First-principles data

formula; space group; case; theory; remark; result; observed
Dy2O3; R-3; -; hybrid DFT (HSE06); 4f levels left out; computed bandgap energy 5.65 eV; Dy2O3 (Ia-3): band gap = 5.0 eV
lead bromofluoride (PbBrF); #62; -; HSEsol; -; computed bandgap energy 4.14 eV; -
LaY2Pd; #62; -; DFT (PBE); -; net spin moment 0.00 μ_B/atom; -
KTaSiS5; #2; -; r2SCAN+rVV10; -; cell volume per atom 23.4 Å³/atom; -
Fr2GeTe5; I4/mcm; no spin; r2SCAN+rVV10; -; computed bandgap energy 0.60 eV; -
CeNb2O6; #65; -; DFT (r2SCAN); the magnetic order is undecided; "maximum local magnetic moment 0.90 Bohr magnetons; magnetization 0.03 T; absolute spin polarisation at the Fermi level 23 %; energy of the lowest non-ferromagnetic order relative to the ferromagnetic state 2 meV per magnetic atom"; -
TiNiSi-type LaPdSn; -; -; DFT (PBE); -; "crystallographic density Dx 8.12 g/cm^3; energy above the lowest-energy combination of other phases 23 meV/atom; energy of cohesion 4.62 eV per atom; DOS at EF 0.87 per eV per atom"; -
BaHgTe2; #140; -; hybrid DFT (HSE06); -; "computed direct band gap 1.45 eV; crystallographic density Dx 7.33 g/cm^3; energy above the lowest-energy combination of other phases 67 meV/atom"; -